Simulation summary

Crystal & Space group & Case & Method & Remark & Result \\
\hline
C on Si's site with added H near the interface of nitrided SiO2 on the polar faces of 4H-SiC & - & 3.2 Å into the 4H-SiC from interface 1, the Si face, (0001), of 4H-SiC against nitrided SiO2 & r²SCAN & one site in one model; the passivant doesn't stay bonded at the defect; the same calculation in HSE06 missed its lab check & E$_t$ − E$_v$ (+1/0), 4H-SiC 1.18 eV; E$_t$ − E$_v$ (0/-1), 4H-SiC 1.59 eV \\
Ag interstitial in a-Zn$_2$SiO$_4$ & - & most stable site in each amorphous cell, cell-averaged & r2SCAN+rVV10 on r2SCAN geometries & not checked against measurements; a learned potential made the glass; a charge between them is left out, as it didn't stay on the guest & transition level (-/+) above E$_v$ 2.57 eV \\
Se vacancy with added Cl near the interface of amorphous HfO$_2$ on monolayer WSe$_2$ & - & at a depth of 1.6 Å in single-layer WSe$_2$ from interface 1 & r2SCAN+rVV10 & one site in one model; one charge is only metastable; its depth differs with its charge; the same calculation in HSE06 missed its lab check & E(-2/-3) − E$_v$, 1L-WSe$_2$ 1.54 eV \\
reaction Ru(cymene)(chd)* → Ru(cymene)* + chd* on Ru(0001) precovered with 3.8 NH per nm² & - & 1.59 nm² cell, chd: 1,3-cyclohexadiene, cymene: p-cymene & harmonic transition-state theory on rev-vdW-DF2 & this method missed its lab check on clean surfaces' barriers; the path may rise further; only an estimate, as no saddle converged; may be too fast, as any rise to the separated fragments isn't counted & log10(k$_f$/s⁻¹) at 200 °C 1.7; log10(k$_f$/s⁻¹) at 300 °C 3.6; log10(k$_f$/s⁻¹) at 400 °C 5.0 \\
hydroxylated α-Al$_2$O$_3$(0001) surface with 15.3 bridging OH groups per nm² & - & band of the Mo-O stretch of OH bonded to Mo (one mode per cell) at the reacting site after the step O-MoCl4* + H2O → O-MoCl3(OH)* + HCl (earlier: MoCl5 binds at O-H and loses Cl as HCl), 1.4 nm² surface cell & r2SCAN+rVV10 & not checked against measurements; the product may have lower forms; less sure, as it couples to atoms that were held & IR intensity per cell with the field normal to the surface 0.0 km/mol \\
4H-SiC & #186 & complex of a silicon-on-carbon antisite and a substitutional aluminum impurity at the silicon site, 4H polytype, charge 0, spin 1/2, on the quasi-cubic site of C and the quasi-cubic site of Si, about C3v symmetry, nucleus: C with 4 Si at 1.87 to 1.89 Å, 5.86 Å from the atom with the most spin, mean of 6 alike & PBEsol on HSE06 geometries & - & A$_{iso}$(¹³C) 2.05 MHz; ¹³C anisotropic hyperfine parameter b (A∥ = a + 2b) 0.63 MHz; spin-up minus spin-down electron count in the atom's Voronoi cell 0.006 electrons \\
amorphous In-Ga mixed oxide with a molar In-to-Ga ratio of 1:1 & - & 36 Ga atoms, no defects, quench #8 & r²SCAN & not checked against measurements; a learned potential made the glass & one-sigma scatter of initial-state 1s BE shifts among Ga atoms 0.28 eV; most negative initial-state Ga 1s XPS chemical shift from the mean binding energy -0.42 eV; ΔBE_max(Ga 1s) (initial-state approximation, referenced to the site average) 0.61 eV \\
GaN (P63mc) with As on 1.39% of the N sites (6.1×10²⁰ cm⁻³) & - & periodic array of neutral dopants, at the undoped r2SCAN lattice, no spin-orbit coupling & r²SCAN & not checked against measurements & CB velocity ratio (doped/undoped, corrected for zone folding, at the E$_F$ expected for 1 e⁻ per dopant) 1; conduction-band spectral weight after unfolding, at the energy one electron per impurity atom would reach 97 %; arsenic admixture in the conduction band at the level reached if each dopant gave one electron 0.5 %; CB weight on replaced host atom (undoped, at E$_F$ for n = N$_{dopant}$) 0.9 % \\
bare monoclinic ZrO2(001) & - & ordered monolayer of the sulfonic acid C10H5F17O3S (R-SO3H → RSO3* + H*, R = 1H,1H,2H,2H-perfluorodecyl, H* on a surface anion), 2.48 molecules per nm², 2 per cell & BEEF-vdW on rev-vdW-DF2 geometries & not checked against measurements; the surface may rebuild to a lower form; includes a rearrangement of the surface & monolayer formation energy per molecule from the uncoated substrate and the vapor (negative values favorable) -3.04 eV \\
amorphous In2O3 & - & In atom (bonded to 6 O; 3.02 Å from the defect) at interstitial H (charge -1; as H on metal; nearest metals In at 1.9 Å, In at 2.0 Å, In at 2.8 Å, In at 3.0 Å and In at 3.3 Å) & LAK on r2SCAN geometries & such values missed their lab check, which had only other elements; a learned potential made the glass; usually not the lowest form at this charge & C_Q (e²qQ/h) of ¹¹⁵In -264 MHz \\
amorphous HfO$_2$ initially with 6.7 OH per nm², after 6.7 per nm² of the OH were replaced with F & - & recoil ejection of HfF from the surface, Hf at z$_{top}$ − 1.90 Å (z$_{top}$ = highest atom), HfF kicked as one unit along the outward normal, bonded to the surface via 2 Hf-O and 3 Hf-F, A = 1.19 nm², T = 0 K & r2SCAN+rVV10 on r2SCAN geometries & not checked against measurements; a learned potential made the glass & neutral HfF removal energy at frozen geometry 20.31 eV \\
dissociation of HCHO* into CH$_2$* and O* on the Si-terminated HfSi(210) surface (lattice parameters b < c < a) & - & - & harmonic transition-state theory on optB88-vdW//rev-vdW-DF2 & the same calculation in rev-vdW-DF2 missed its lab check on barriers & log10(k$_f$/s⁻¹) at 200 °C 6.5; log10(k$_f$/s⁻¹) at 300 °C 7.8; log10(k$_f$/s⁻¹) at 400 °C 8.6; base-10 logarithm of the per-site reverse rate constant in s⁻¹ at 300 °C and unit coverages -7.4; log10 of the reactive sticking coefficient at 300 °C 0.0 \\
sphalerite-type CdTe & - & complex of an interstitial hydrogen atom and a substitutional chlorine impurity at the tellurium site, charge 0, Cs symmetry, local vibrational mode: the highest of 4, an asymmetric Cd-H-Cd stretch & r²SCAN & rough, as the stretch pulls hard on its neighbours & harmonic frequency 1439 1/cm; harmonic vibrational frequency (64-site supercell, single k-point) 1431 1/cm; wavenumber ν̃ in the harmonic approximation for ²H on the defect's H site 1019 1/cm \\
Ge at the Σ9 (221)[1-10] symmetric tilt grain boundary in fcc Rh & - & substituting on the most open Rh site, one solute atom per 0.87 nm² & r²SCAN & this method missed its lab check & segregation energy from substitutional solution in bulk rhodium (negative when the solute is bound) -0.28 eV \\
TiSi$_2$ & #63 & C49 (a < c < b), (010)/[100] shear system, other stresses relaxed & r²SCAN & past the first instability in r2SCAN & lowest phonon frequency at 21% shear strain (small-supercell wavevectors, translational modes excluded, negative if imaginary) 2.13 THz \\
the aqueous cleavage of the Si-N bond of Si(NH2)2(OH)-NHSiH3 (a cluster model of silicon nitride) by water & - & 6 further explicit waters, in pure water, associative path & PBE0-D3(BJ)/SMD//B3LYP-D4 & this method missed its lab check; ωB97M-V's Si-N barriers are far below those from measured etch rates & Gibbs free energy barrier at 25 °C (largest rise from the reactants or any preceding minimum) 43.9 kJ mol⁻¹; log10 of the Eyring rate constant per bond (s⁻¹) in pure water at 25 °C 5.1 \\
Si(100)-(2×1), with one Cl on each dimer atom & - & etch step (*Si)2(*SiCl)SiCl + H2O(g) → (*Si)2SiCl(OH) + *SiHCl (H2O breaking the Si-Si dimer bond), 1.18 nm² cell & RPBE//r2SCAN+rVV10 & not checked against measurements & reactant adsorption energy (negative if bound) 0.30 eV \\
gas-phase dissociative ionization e⁻ + TaCl4(hfac) → TaCl3(hfac) + Cl⁺ + 2 e⁻ & - & hfac: hexafluoroacetylacetonato & ωB97M-V//ωB97X-D3(BJ) & not checked against measurements & thermodynamic threshold energy at 0 K 16.33 eV \\
amorphous Ga-Zn oxide (Ga:Zn = 1:1) & - & O atom (bonded to 2 Ga and 1 Zn at 1.82 to 1.95 Å) (the lower in coupling of 2 such), defect-free, quenched sample 6 & HSE06 on r2SCAN geometries & such values missed their lab check; a learned potential made the glass & ¹⁷O C_Q 5.83 MHz \\
periclase (MgO) & - & substitutional nickel impurity at the magnesium site, net magnetization 2 μB (q = 0), 1 μB (q = -1) & r²SCAN & from an extrapolated curve; such values missed their lab check & E(q = -1, R$_{eq}$ of q = 0) − E(q = -1, R$_{eq}$ of q = -1) 1.32 eV; dimensionless Huang–Rhys coupling constant S for the defect relaxing in charge state -1 from its charge 0 geometry 19 \\
wurtzite GaN & - & substitutional potassium impurity at the gallium site, charge 0, spin 1, about Cs symmetry, nucleus: Ga with 4 N at 1.94 to 2.00 Å, 4.95 Å from the atom with the most spin & PBEsol on HSE06 geometries & the isotropic part lacks core polarization & isotropic hyperfine parameter a(⁶⁹Ga) -4.65 MHz; ⁶⁹Ga anisotropic hyperfine parameter b (A∥ = a + 2b) -0.09 MHz \\
antipolar orthorhombic (Pbca) ZrO2 with La on 6.25% of the cation sites and Nb on 6.25% of the cation sites & - & clamped to the polar phase's (001) plane at -2% biaxial strain, in its own lowest orientation, one quasi-random Zr28La2Nb2O64 cell & r2SCAN+rVV10 & not checked against measurements & energy relative to the polar o-phase (Pca2_1) film -39.9 meV per formula unit \\
cluster of 4 Mg atoms on the bare InP(110) surface & - & energetically best arrangement flat on the substrate & r2SCAN+rVV10 & the flat form isn't level & shortest Mg-Mg bond length in the cluster 2.87 Å; shortest adsorbate–P(surface) distance 2.46 Å; Hirshfeld-partitioned net spin moment on the supported cluster 0.0 μ_B; E$_{adh}$ (vs. isolated cluster at its as-adsorbed geometry, positive if bound) 6.06 eV \\
adsorbate-free α-Fe$_2$O$_3$(01$\bar{1}$2) & - & reaction Fe(HCOO)2* + HCOOH(g) → Fe(HCOO)3* + H* (on O) at a top Fe atom (originally bonded to 5 O), 1.35 nm² supercell & RPBE//r2SCAN+rVV10 & not checked against measurements; a state may be metastable; the last uptake includes an O atom's return to its site & reaction energy ΔE for taking up the ligand -0.32 eV \\
gaseous Si3Cl8 & - & name: octachlorotrisilane & binary-encounter-Bethe (BEB) theory on G0W0 levels//ωB97X-D3(BJ) & not checked against measurements & total electron ionization cross section at 100 eV 33.0 Å²; total electron ionization cross section at 200 eV 25.2 Å²; total electron ionization cross section at 500 eV 14.3 Å²; total electron ionization cross section at 1000 eV 8.53 Å² \\
reaction Mo((CH3)3CNH)((CH3)3CN)(NH)* → Mo((CH3)3CNH)((CH3)3CN)N* + H* on Mo/N-terminated β-Mo2N(001) & - & - & rev-vdW-DF2 & - & r(N···H) of the scissile bond in the transition structure 1.41 Å; magnitude of the imaginary vibrational wavenumber at the saddle point, slab kept rigid 1266 1/cm; Bader charge on the adsorbate in the transition state (net) -1.09 e; change in forward activation energy on including zero-point energy -0.17 eV \\
2H-AlN & - & complex of a substitutional sulfur impurity at the nitrogen site and a substitutional beryllium impurity at the aluminum site, charge state +1, total spin 1/2, point group approx. Cs & HSE06 & - & total spin-up minus spin-down population of the Al atoms 0.01 electrons; total spin-up minus spin-down population of the Be atoms 0.01 electrons; total spin-up minus spin-down population of the N atoms 0.95 electrons; total spin-up minus spin-down population of the S atoms 0.04 electrons \\
intermediate of the gas-phase reaction Al(CH3CH(CH3)O)(CH3)2 + Si(OH)3(Si(OH)3) → Al(CH3CH(CH3)O)(Si(OH)3)(CH3) + Si(OH)3(CH3) & - & singlet, whose only reacting bonds are the old Si-Si and the new Si-C; second reactant: a molecular model of an oxygen vacancy, which is an Si-Si bond; surface modeled: silica & ωB97M-V//ωB97X-D3(BJ) & not checked against measurements & enthalpy at 298 K with respect to the infinitely separated reactants -123.9 kJ mol⁻¹ \\
reaction Sc(Me-amd)2* → Sc(CH3NC(CH3)NCH2)(Me-amd)* + H* on Sc/Si-terminated ScSi(010) (axes c < a < b) & - & Me-amd: N,N'-dimethylacetamidinate & RPBE//rev-vdW-DF2 & this method puts whole depositions too far uphill & reaction energy at infinite separation of the adsorbed species 0.06 eV \\
RhAl & Pm-3m & S trapped at a vacancy of Al, S next to 8 Rh and 5 Al, including the vacancy's formation, S taken from H2S with release of H2, removed Al referred to the pure element & r2SCAN+rVV10 on rescaled r2SCAN geometries & not checked against measurements & energy of solution ΔE$_{sol}$ (ZPE not included) 4.36 eV; E$_{sol}$ incl. r2SCAN ZPE 4.26 eV \\
Mo on a Si site at the Σ5 (310)[001] symmetric tilt grain boundary of CaF2-type CoSi$_2$ & - & one impurity atom per 0.89 nm² & r²SCAN & not checked against measurements; the fracture surfaces are metastable; the host has moments that may be an artifact & Δ(2γ_int) per solute atom in the Rice-Wang model, solute at its most stable site on either fracture surface (negative = embrittling) -1.12 eV; Δ(2γ_int), solute at its most stable site on either fracture surface -0.20 J/m2; ΔE$_{seg}$,surf vs substitutional site in bulk CoSi$_2$, most stable site on either fracture surface, negative if bound -2.02 eV \\
α-cristobalite SiO2(101) with 4.9 single silanols per nm² & - & reaction La-O-H* + Ti(OMe)4 → La-O-Ti(OMe)3* + MeOH (next cycle's ligand exchange; following O-H* + LaCp3 → O-La(C5H5)2* + CpH and then O-La(C5H5)2* + H2O → O-La(C5H5)(OH)* + CpH and then O-La(C5H5)(OH)* + H2O → O-La(OH)2* + CpH; the grafted La is bonded to two O and two OH of the surface), 1.63 nm² cell & transition-state theory on RPBE//r2SCAN+rVV10 & r2SCAN+rVV10 missed its lab check on barriers; the starting surface has a lower form & log10(k/s⁻¹) from the adsorbed state at 100 °C 7.0; log10(k/s⁻¹) from the adsorbed state at 200 °C 8.2; log10(k/s⁻¹) from the adsorbed state at 300 °C 9.0; log10(k/s⁻¹) from the adsorbed state at 400 °C 9.5 \\